| compound | symmetry | system | functional | result |
|---|---|---|---|---|
| Li2Pd(OH)6 | P-3 | - | r²SCAN+rVV10 | effective mass of conduction electrons within the a–b plane 2.1 m_e; conduction-band effective mass along c 1.2 m_e |
| WNiIr | Imm2 | 193Ir Mössbauer spectroscopy | DFT-r2SCAN | isomeric shift of iridium referred to Ir metal 0.99 mm/s |
| Nb15Rh | Pm-3m | - | DFT-r2SCAN | unscreened Drude plasma frequency ħω_p 6.84 eV; position of the lowest plasmon resonance 10.62 eV; −Re(ε)/Im(ε) at a wavelength of 633 nm 0.31; total solar absorptance of an opaque surface 30 %; light transmittance τv of a 10 nm layer 18 %; average interband ε₂ between 800 and 2500 nm 37 |
| Zn2CoTa2O8 | C2/c | - | r²SCAN+U | Ta–O nearest-neighbor distance 1.83 Å; Zn–O nearest-neighbor distance 1.94 Å; Co–O nearest-neighbor distance 2.09 Å |